Computed values

| compound | symmetry | functional | result |
|---|---|---|---|
| C14H16F2O2 | P-1 | r²SCAN+rVV10 | F 2p orbital occupancy per atom 5.3; occupied F 2p band center relative to the valence band maximum -5.20 eV |
| KCON₅ | P2₁/c, monoclinic | r²SCAN | K-site Vzz 2.01 ×10²¹ V/m²; K-site field-gradient asymmetry parameter 0.29; magnitude of the K quadrupole coupling constant 2.93 MHz; maximum potassium nuclear quadrupole resonance (NQR) frequency 1.48 MHz; C-site Vzz 1.12 ×10²¹ V/m²; C-site field-gradient asymmetry parameter 0.13 |